clean Mo(110) vs. a-Si$_3$N$_4$, σ(NH$_2$) = 4.3 nm⁻², σ(NH) = 4.3 nm⁻², initial uptake of bis(ethylbenzene)molybdenum after the inhibitor butanal (100 Pa; a layer with a one-molecule gap in each cell wherever it stays), precursor gas at 10 Pa; transition-state theory on rev-vdW-DF2//r2SCAN+rVV10 (no better than guessing on published processes) (remark: this method missed its lab check on sticking probabilities; first steps on ideal surfaces, not a film's selectivity; one patch of a glass that a learned potential made; the slab has a lower form; this approach missed its lab check on selectivity; uptake on Mo(110) may be too high; uptake on Si3N4 is rough); log10 of the relative uptake rate on Mo(110) versus Si$_3$N$_4$ at 150 °C -1.2; log10 of the relative uptake rate on Mo(110) versus Si$_3$N$_4$ at 250 °C -0.8; log10 of the relative uptake rate on Mo(110) versus Si$_3$N$_4$ at 350 °C -0.5